DFT results

When Mo2Ba3O5Cl2 [I4/mmm] is calculated with HSE06, the maximum atomic magnetic moment μ_max is 1.38 μ_B and the saturation magnetization is 0.00 T.